DFT results

| Crystal | Symmetry | System | Theory | Remark | Result |
|---|---|---|---|---|---|
| ferroelectric orthorhombic hafnia | - | complex of a substitutional Zr impurity at the Hf site and a substitutional Ti impurity at the Hf site, charge +1, spin 1/2, about C1 symmetry, nucleus: O with 2 Hf at 2.14 to 2.26 Å, 1 Ti at 2.15 Å and 1 O at 2.30 Å, with the most spin | DD-PBE0 on HSE06 geometries | a lower, rearranged state exists; the electron may be partly the host's own | isotropic ¹⁷O hyperfine coupling a -53.2 MHz; axial ¹⁷O hyperfine coupling b (A∥ = a + 2b) -95.8 MHz; quadrupole coupling eQVzz/h of ¹⁷O -9.50 MHz; net spin on the atom (in its Voronoi cell) 0.614 electrons |
| amorphous In-Ga-Zn oxide (In:Ga:Zn = 1:1:2) | - | Zn atom (bonded to 3 O and 1 H; to 4 O without the defect; 1.92 Å from the defect) at an O vacancy holding one H (charge +1; as H on metal; the missing O was bonded to 2 Ga and 1 Zn; nearest metals Ga at 1.8 Å, Zn at 2.2 Å, Ga at 2.9 Å, Zn at 3.1 Å and Zn at 3.2 Å) | LAK on r²SCAN geometries | such values missed their lab check; a learned potential made the glass; includes a lasting rearrangement of the glass; the sign means little, as η is near 1 | quadrupole coupling C_Q of ⁶⁷Zn 27.6 MHz |
| α-Al2O3 | R-3c | interstitial Mo, net spin 2 μB at charge +2 and 1 μB at charge +1 | DD-r²SCAN + one-dimensional multiphonon theory with HSE06 coupling | from an extrapolated curve; other routes probably dominate; such values missed their lab check badly, and real capture can be far faster | direct multiphonon capture cross-section at 300 K (electron capture at charge +2) 1.3e-23 cm² |
| iron monoaluminide (FeAl) | #221 | in tension along [111], other stresses relaxed | DFT-r2SCAN | a lower, probably false magnetic state was set aside; run without spin, though a magnetic state lies lower at the highest stress | true tensile stress (at 15% tensile strain) 29.4 GPa |